Formula & Case & Method & Remark & Result \\
\hline
bare Ru(0001) & C atom (bonded to 3 H and N; one of 4 alike) of intact adsorbed SiMe2(NMe2)2, coverage 0.99 per nm² & r2SCAN ΔSCF on r2SCAN+rVV10 geometries & its lab check passed, but had no case like this & Fermi-referenced C 1s XPS binding energy calibrated to a single measured peak 285.78 eV \\
amorphous SiO2 with 4.1 Si-CH3 per nm² & C atom (in a molecule with no bond to the surface; bonded to 2 H, N and C; one of 4 alike) of intact adsorbed Zr(NEtMe)4, coverage 0.69 per nm² & PBEsol ΔSCF on r2SCAN+rVV10 geometries & its lab check passed, but had no case like this; one small patch, and a learned potential made the glass & binding energy E_b of the carbon 1s level with respect to the vacuum level of the surface without adsorbates (calibrated to one measured line) 290.00 eV \\
Mo(110) with one threefold-site O atom per two top-layer Mo atoms (2×1 periodicity) & C atom (bonded to 3 H and C; one of 2 alike) of intact adsorbed iPrOH, surface coverage 0.89 nm⁻² & RPBE ΔSCF on r2SCAN+rVV10 geometries & the hole is probably overscreened in this small cell & Fermi-referenced C 1s XPS binding energy calibrated to a single measured peak 285.48 eV \\
pristine α-Al₂O₃(0001) & C atom (bonded to 2 H, N and C; one of 4 alike) of intact adsorbed Zr(NEtMe)4, surface coverage 0.73 nm⁻² & r2SCAN ΔSCF on r2SCAN+rVV10 geometries & its lab check passed, but had no case like this & binding energy E_b of the carbon 1s level with respect to the vacuum level of the surface without adsorbates (calibrated to one measured line) 290.57 eV \\
amorphous HfO₂ with 6.7 OH groups/nm² & C atom (bonded to 3 H and C) of intact adsorbed BuNH2, surface coverage 0.84 nm⁻² & PBEsol ΔSCF on r2SCAN+rVV10 geometries & its lab check passed, but had no case like this; one small patch, and a learned potential made the glass & binding energy E_b of the carbon 1s level with respect to the vacuum level of the surface without adsorbates (calibrated to one measured line) 289.81 eV \\
pristine RuAl(110) & C atom (bonded to 3 H and C; one of 3 alike) of intact adsorbed tBuNH2, surface coverage 1.00 nm⁻² & RPBE ΔSCF on r2SCAN+rVV10 geometries & its lab check passed, but had no case like this & Fermi-referenced C 1s XPS binding energy calibrated to a single measured peak 284.75 eV \\
β-Si3N4(0001) with 6.0 NH2 and 6.0 NH per nm² & C atom (in C10H24N3W; bonded to 3 H and C; one of 6 alike) of the adsorbed product of the step N-H* + W(NtBu)2(NMe2)2 → N-W(NtBu)2(NMe2)* + HNMe2, coverage 0.67 per nm² & PBEsol ΔSCF on r2SCAN+rVV10 geometries & its lab check passed, but had no case like this; the product may have lower forms & binding energy E_b of the carbon 1s level with respect to the vacuum level of the surface without adsorbates (calibrated to one measured line) 289.04 eV \\
gaseous bis(ethylcyclopentadienyl)ruthenium (Ru(EtCp)2) & C atom (bonded to H, 2 C and Ru; the lower in binding energy of 2 such; one of 4 alike), free molecule & PBEsol ΔSCF on r2SCAN+rVV10 geometries & its lab check passed, but lacked some of these elements & C 1s XPS binding energy on the vacuum scale with single-line experimental calibration 289.90 eV; C 1s core-level shift with respect to C bound to 4 H atoms in gaseous CH₄ -0.94 eV \\